PBEsol on HSE06 geometries gives Mo on Ti's site in tetragonal SrTiO3 (space group I4/mcm) (charge -1, spin 3/2, about C4h symmetry, nucleus: O with 1 Ti at 1.88 Å, 1 Mo at 2.02 Å and 4 Sr at 2.78 to 2.80 Å, 2.02 Å from the atom with the most spin, mean of 6 alike) (remark: some of the distortion may be the host's own) an a<sub>iso</sub>(¹⁷O) of 2.35 MHz, an anisotropic ¹⁷O hyperfine coupling constant b (A∥ = a + 2b) of 0.63 MHz, a ¹⁷O quadrupolar coupling constant C<sub>Q</sub> of -0.90 MHz and a local spin population from Voronoi analysis of 0.057 electrons.

PBEsol ΔSCF on r²SCAN+rVV10 geometries gives a surface Hf atom (bonded to 6 O, and to F of the adsorbate; 1.6 Å below the adsorbate-free surface's top heavy atom) beside reacted NF3 (split into F2N (on N) and F (on Hf)) on aminated monoclinic HfO2(001), with 3.8 bridging NH2 and 3.8 bridging OH per nm² (coverage 0.95 per nm²) (remark: its lab check passed, but had no case like this; the surface is metastable, as it has a lower form; its calibration, in a metal, may not carry over; other products may be lower; less sure for a transition metal in a compound) a Hf 4f7/2 BE (vs. E<sub>vac</sub> of the adsorbate-free surface, one-point calibration to experiment) of 20.62 eV.

PBEsol ΔSCF on r²SCAN+rVV10 geometries gives a C atom (bonded to 3 C and Sr; one of 10 alike) of intact adsorbed Sr(C5Me5)2 on (101) surface of α-cristobalite SiO<sub>2</sub> with a single-silanol density of 4.9 nm⁻² (0.61 nm⁻² coverage) (remark: not checked against measurements; at best metastable, as a reacted form is lower) a core-level C 1s binding-energy shift (relative to C bonded to 3 C and Sr in gaseous Sr(C5Me5)2) of -0.69 eV.

LDA predicts that Sn-doped polar orthorhombic Hf<sub>0.5</sub>Zr<sub>0.5</sub>O<sub>2</sub> (Pca2₁) with Sn on 6.25% of cation sites (coherent with the (001) plane of the polar phase at +2% biaxial strain, in its own most stable orientation, one SQS supercell (Hf<sub>15</sub>Zr<sub>15</sub>Sn<sub>2</sub>O<sub>64</sub>)) (remark: not checked against measurements) has a pseudocubic short-axis length of 4.933 Å, an intermediate pseudo-cubic cell parameter of 5.095 Å and a max(a<sub>pc</sub>, b<sub>pc</sub>, c<sub>pc</sub>) of 5.305 Å.

HSE06 on r²SCAN+rVV10 geometries gives a bilayer of BiTeCl (Te-Bi-Cl from the bottom) on BiTeCl (Cl-Bi-Te from the bottom) in AcB AcB stacking (sites lettered from the bottom, anions in capitals) (remark: not checked against measurements) an absolute Γ-point VBM position (referenced to the vacuum above) of -6.823 eV, a fraction of the VBM probability density in layer 1 from the bottom of 50 %, a fraction of the VBM probability density in layer 2 from the bottom of 50 %, a CBM energy at the Γ point referenced to the top-surface vacuum level of -4.990 eV, a fraction of the CBM state localized on layer 1 from the bottom of 50 % and a fraction of the CBM state localized on layer 2 from the bottom of 50 %.

r2SCAN gives a Zn atom (bonded to 4 O at 1.93 to 2.11 Å) in amorphous mixed oxide of indium, gallium and zinc in the atomic proportions 1:2:1 (melt-quench model no. 7, without defects) (remark: such values missed their lab check; a learned potential made the glass) a ⁶⁷Zn quadrupole coupling C_Q (eQV_zz/h) of 21.7 MHz and an asymmetry parameter η of the electric field gradient tensor of 0.67.

r²SCAN ΔSCF on r²SCAN+rVV10 geometries gives a surface Si atom (bonded to 3 C, and to F of the adsorbate; level with the adsorbate-free surface's top heavy atom; one of 2 alike) beside reacted ClF3 (split into ClF (with no bond to the surface) and 2 × F (on Si)) on 4H-SiC(0001) with a full monolayer of hydrogen atop the surface silicon atoms (1.02 nm⁻² coverage) (remark: other products may be lower) a Si 2p3/2 BE (vs. E<sub>vac</sub> of the adsorbate-free surface, one-point calibration to experiment) of 106.28 eV, a Si 2p3/2 CLS relative to the substrate component of 0.65 eV, an initial-state contribution to the Si 2p3/2 core-level shift relative to the substrate peak of 0.23 eV and a final-state term of ΔE<sub>B</sub>(Si 2p3/2) relative to the substrate peak of 0.42 eV.

RPBE on r²SCAN geometries predicts that K substituting for Nb in Nb<sub>4</sub>N<sub>3</sub> (space group No. 139) (most favorable crystallographically distinct site, rich conditions limited only by the pure elements or spontaneous vacancies, no other intermetallics or compounds included) (remark: not checked against measurements) has a heat of solution of bulk potassium at the Nb-rich limit of 4.30 eV and a heat of solution of bulk potassium at the N-rich limit of 2.93 eV.

r2SCAN predicts that an O atom (bonded to 3 In; 3.00 Å from the defect) at an O vacancy holding two H (charge 0; as two H on metals; the missing O was bonded to 4 In; nearest metals In at 2.1 Å, In at 2.2 Å, In at 2.4 Å, In at 2.9 Å and In at 3.9 Å) in glassy In<sub>2</sub>O<sub>3</sub> (remark: not checked against measurements; a learned potential made the glass; with the core hole its sign may differ) has an initial-state ΔBE(O 1s) vs. the O mean in the defect-free film of -0.62 eV and an initial-state O 1s core-level shift (CLS) from the same atom's binding energy in the pristine structure of 0.01 eV.

transition-state theory on RPBE with r²SCAN+rVV10's prefactor gives a single W adatom at an A step (with a square microfacet) of Cu(111) (remark: the same calculation in r2SCAN+rVV10 missed its lab check on barriers; the adatom is metastable, as it's lower once it enters or rearranges the surface) a hopping rate per path for step descent at 25 °C of 0.98 s⁻¹, a hopping rate per path for step descent at 100 °C of 280 s⁻¹, a hopping rate per path for step descent at 250 °C of 180000 s⁻¹ and a hopping rate per path for step descent at 400 °C of 6.4e+06 s⁻¹.

r2SCAN gives W migration by the vacancy mechanism in Ni2Al3 (space group P-3m1) (on Ni's site, paired with a vacancy of Ni, rich limits set by the pure elements or spontaneous vacancies, ignoring other compounds) (remark: this method missed its lab check; an upper bound; diffusion in real samples may be far faster) a diffusion activation energy at the equilibrium vacancy concentration under Ni-rich conditions of 3.76 eV and a diffusion activation energy at the equilibrium vacancy concentration under Al-rich conditions of 2.16 eV.

HSE06 on r²SCAN+rVV10 geometries predicts that polar o-ZrO<sub>2</sub> with 3.12% of the cations replaced by Zn and 1.56% of the O sites left vacant as compensation (Zr<sub>31</sub>ZnO<sub>63</sub> SQS (one configuration), (111) film strained biaxially by +2%, collective polarization reversal with role reversal of polar and spacer layers) has a computed bandgap (at the transition state) of 5.26 eV.

r²SCAN+rVV10 + harmonic transition-state theory on rescaled rev-vdW-DF2 geometries and vibrations gives N diffusion into the Al-terminated γ-TiAl(110) surface (indices of the four-atom cell, the most weakly bound atom of an adsorbed layer of 4.4 N atoms/nm² (3 per cell), with the others left on the surface, from its most stable site up to 2.15 Å deep to that 2.15 to 5 Å deep) (remark: not checked against measurements; the slab may have a lower magnetic state; the shallow and deep sites lie at nearly one depth) a rate constant at 200 °C expressed as log₁₀(k/s⁻¹) of -10.4, a rate constant at 300 °C expressed as log₁₀(k/s⁻¹) of -6.3 and a rate constant at 400 °C expressed as log₁₀(k/s⁻¹) of -3.4.

r²SCAN with half a core hole gives an O atom (neighbours Ga at 1.77 Å (which has 4 O), Ga at 1.78 Å (4 O); 2.84 Å from the defect) at an O vacancy (charge +2; the missing O was bonded to 3 Ga; nearest metals Ga at 2.2 Å, Ga at 2.4 Å, Ga at 2.5 Å, Ga at 2.5 Å and Ga at 2.8 Å) in amorphous oxide of Ga and Zn in the atomic ratio 5:1 (convolved with a 1 eV broadening function, energies calibrated on the observed peak of ZnO) (remark: not checked against measurements; a learned potential made the glass; includes a lasting rearrangement of the glass) a X-ray absorption cross-section σ at O K-edge peak 1 of 4 of 1.10 Mb, an O K-edge XAS intensity at the top of peak 2 of 4 (as a cross section) of 0.65 Mb, a peak absorption cross section σ<sub>peak</sub> at the oxygen K edge (3rd peak out of 4) of 0.55 Mb and an O K-edge XAS intensity at the top of peak 4 of 4 (as a cross section) of 0.49 Mb.

r2SCAN gives ZnTe (space group No. 216) (under [110] uniaxial tensile stress) a dilatation at 1% applied strain in tension of 0.4 %, a dilatation at 2.5% applied strain in tension of 1.1 %, a dilatation at 5% applied strain in tension of 2.1 %, a dilatation at 7.5% applied strain in tension of 3.0 %, a dilatation at 10% applied strain in tension of 3.8 % and a dilatation at 12.5% applied strain in tension of 4.4 %.

r2SCAN gives an O atom (bonded to 2 In and 2 Zn; 3.67 Å from the defect) at interstitial H (charge -1; as H on metal; nearest metals Zn at 1.7 Å, Zn at 1.8 Å, Zn at 2.4 Å, Zn at 3.0 Å and Zn at 3.3 Å) in amorphous oxide of In and Zn in the atomic ratio 1:3 (remark: not checked against measurements; a learned potential made the glass; it may ionize in a larger cell; usually not the lowest form at this charge; without the cell's charged background, about 0.2 eV higher per unit of positive charge; with the core hole its sign may differ) an initial-state ΔBE(O 1s) vs. the O mean in the defect-free film of -0.27 eV and an initial-state O 1s core-level shift (CLS) from the same atom's binding energy in the pristine structure of -0.27 eV.

r2SCAN gives Mo_Ni at the Σ3 (112)[1-10] STGB in CsCl-type NiAl (Ni substitutional site, 2.4 Å off the boundary plane, 1 solute/0.80 nm²) (remark: not checked against measurements) an E<sub>seg</sub> vs. substitutional solute in bulk NiAl (E<sub>seg</sub> < 0: segregation favored) of -0.06 eV.

r²SCAN on r²SCAN+rVV10 geometries predicts that a surface C atom (bonded to H and 3 C; 0.1 Å above the adsorbate-free surface's top heavy atom) beside reacted AlMe2Cl (split into CH2AlCl (on C), CH3 (on C) and H (on C)) on bare (100) face of diamond, reconstructed 2×1 with symmetric dimers (0.99 nm⁻² coverage) (remark: other products may be lower) has an atoms-in-molecules (AIM) charge on C in the ground state of 0.00 e and a Bader charge of C with the core hole (hole charge included) of -0.99 e.

r²SCAN ΔSCF on r²SCAN+rVV10 geometries predicts that an N atom (in C6H18HfN3; bonded to 2 C and Hf; one of 3 alike) of the adsorbed product of the step Hf(NMe2)4 → Hf(NMe2)3* + NMe2* on bare InAs(110) surface (0.64 nm⁻² coverage) (remark: its lab check passed, but had no case like this; the product may have lower forms) has a N 1s BE (vs. E<sub>vac</sub> of the adsorbate-free surface, one-point calibration to experiment) of 402.84 eV.

r2SCAN gives a Zn atom (bonded to 4 O; 3.45 Å from the defect) at an O vacancy (charge +2; the missing O was bonded to 2 In and 2 Zn; nearest metals In at 2.1 Å, Zn at 2.2 Å, In at 2.6 Å, Zn at 2.8 Å and In at 3.4 Å) in amorphous mixed oxide of indium, gallium and zinc in the atomic proportions 5:1:3 (remark: not checked against measurements; a learned potential made the glass; without the cell's charged background, about 0.2 eV higher per unit of positive charge; with the core hole its sign may differ) an initial-state ΔBE(Zn 1s) vs. the Zn mean in the defect-free film of -0.05 eV and an initial-state Zn 1s core-level shift (CLS) from the same atom's binding energy in the pristine structure of 0.06 eV.

HSE06 predicts that interstitial K in bromellite (BeO) (remark: the guest may have taken a host atom's site; this charge state isn't settled) has a nearest-neighbour K–O distance, charge state -3 of 2.13 Å.

r²SCAN-D4/SMD//B3LYP-D4 gives the reaction of HF with Ge(OH)F<sub>2</sub>–SiH<sub>3</sub> (model compound for SiGe) that cleaves the Ge–Si linkage in aqueous solution (3 extra explicit H2O, [etchant] = 1 M, associative alternative to the lowest pathway found) (remark: this method missed its lab check; ωB97M-V's barriers for Ge and SiGe are far above those from measured etch rates) a Gibbs free energy barrier at 25 °C (largest rise from the reactants or any preceding minimum) of 168.7 kJ/mol.

rev-vdW-DF2 predicts that an antiparallel ZnCl<sub>2</sub>/PtS<sub>2</sub> heterobilayer (CdI<sub>2</sub>-type ZnCl<sub>2</sub> on top) in AbC AcB stacking (stacking listed bottom to top, anions in uppercase, layers strained to a common in-plane lattice constant) (remark: not checked against measurements) has a computed bandgap of 1.73 eV.

r2SCAN predicts that defect complex V_O + 2 H near the heterointerface of an amorphous Al<sub>2</sub>O<sub>3</sub> film on amorphous SiO<sub>2</sub> (at a depth of 0.5 Å in amorphous SiO<sub>2</sub> from interface 1) (remark: one site in one model; this method missed its lab check) has a Si-H bond distance, charge state +2 of 1.465 Å, a harmonic ν(Si-H) at charge state +2 of 2319 1/cm, an anharmonic Si-H stretch wavenumber, charge state +2 of 2260 1/cm, a harmonic ν̃(Si–D) for defect charge +2 of 1669 1/cm and an anharmonic Si-D stretch wavenumber at charge state +2 of 1638 1/cm.

r2SCAN gives Ni<sub>3</sub>Si (space group No. 221) (L1_2 structure, uniaxial tension along [100], all other stress components relaxed) (remark: run without spin, though a magnetic state lies lower at the highest stress) a transverse strain ε<sub>⊥</sub> orthogonal to [010] and the load under an applied tensile strain of 1% of -0.3 % and a transverse strain ε<sub>⊥</sub> orthogonal to [010] and the load under an applied tensile strain of 2.5% of -0.8 %.

r²SCAN+rVV10 predicts that an AlInSSe<sub>2</sub> monolayer of the α-In<sub>2</sub>Se<sub>3</sub> structure type, stacked Se-Al-S-In-Se upward from the bottom (relaxed from polar initial positions, fourfold metal on the lower side, sixfold on the upper) has an a-axis lattice constant of 3.872 Å.

rev-vdW-DF2 gives H<sub>2</sub>O* decomposition to OH* and H* on the (211) face of iridium carrying 1.6 acetylacetonate groups per square nanometer (1.82 nm² cell, acac: acetylacetonate) (remark: this method missed its lab check on clean surfaces' barriers; the layer has a lower arrangement that the search missed; counts from the reactant's rearranged layer; the top may be too high, as its layer is in a higher form than the reactant's; the search may have missed a lower arrangement of the layer) an E<sub>TS</sub> − E(separately adsorbed products) of 1.29 eV.

ωB97M-V/C-PCM//B3LYP-D4 with no outer waters and a literature proton hydration energy gives the aqueous equilibrium [Cr(C2H5O7P2)(H2O)4] ⇌ [Cr(C2H5O7P2)(OH)(H2O)3]⁻ + H⁺ (ligand, in any protonation state: 1-hydroxyethane-1,1-diphosphonate) (remark: the same calculation in ωB97M-V/SMD missed its lab check) a pK_a at 25 °C of 3.0.

r²SCAN-D4/SMD//B3LYP-D4 gives the aqueous-phase hydrolysis of the W-O linkage by water in the WO<sub>2</sub>(OH)-OWO<sub>2</sub>OH cluster representing WO<sub>3</sub> (neat H₂O, hydrolytic route, 6 added explicit H₂O) (remark: this method missed its lab check; the change with temperature is unreliable; the metal has fewer neighbors than in many solids, so may react far more easily than its film; the metal may hold too few waters; ωB97M-V's barriers on metals are below measured ones; forms with a further bridge, which can be much lower, were left out) a log10 of the reaction rate per bond in 1/s from the Eyring equation for pure water at 80 °C of 5.2 and a log10 of the reaction rate per bond in 1/s from the Eyring equation for pure water at 160 °C of 6.5.

r²SCAN+rVV10 predicts that the reaction Si-O + CH3OH → Si-OCH3 + H-O of one molecule with one Si-O bond in La<sub>2</sub>Si<sub>2</sub>O<sub>7</sub> with an amorphous structure (single typical site, bond length 1.64 Å, target Si coordination: 4 O, leaving O coordination: 1 Si and 2 La, angles to the bond at O: 95°, 118°) (remark: a learned potential made the glass; other bonds change too; the molecule splits at another bond first) has a ΔE<sub>ZPE</sub> for the reaction (starting from the free gas and the empty glass) of 0.15 eV.

r²SCAN with half a core hole predicts that a hydroxyl's O at interstitial H (charge +1) in amorphous Ga-Zn oxide (Ga:Zn = 1:2) (remark: such values missed their lab check; a learned potential made the glass; most sites include a lasting rearrangement of the glass) has an arithmetic mean of the oxygen K-edge onsets of 27 sites (defined at 0.25 Mb, 1 eV spectral broadening, energy axis calibrated with the measured ZnO peak) of 533.96 eV, a minimum O K-edge absorption onset over 27 sites (cross-section threshold 0.25 Mb, 1 eV broadening, calibrated to the measured ZnO peak) of 533.39 eV, a highest O K-edge XAS onset energy among 27 sites (at a cross section of 0.25 Mb, broadened by 1 eV, aligned to the experimental ZnO peak) of 534.61 eV, a standard deviation (1σ) of the O K-edge absorption onset over 27 sites of 0.37 eV, a mean E<sub>onset</sub> at the O K edge (7 sites bonded to 1 Ga + 1 Zn, threshold 0.25 Mb, broadening 1 eV, calibrated to expt. ZnO peak) of 533.89 eV and a mean E<sub>onset</sub> at the O K edge (6 sites bonded to 1 Ga + 2 Zn, threshold 0.25 Mb, broadening 1 eV, calibrated to expt. ZnO peak) of 534.16 eV.

HSE06 gives Si substituting for Al adjacent to Ti substituting for Al in wurtzite AlN (charge +1, spin 1/2, about C1 symmetry, nucleus: Al with 4 N at 1.86 to 1.95 Å, 3.15 Å from the atom with the most spin) (remark: the isotropic part lacks core polarization) an isotropic hyperfine parameter a for ²⁷Al of 8.53 MHz and a b(²⁷Al) = (A<sub>∥</sub> − A<sub>iso</sub>)/2 of 0.94 MHz.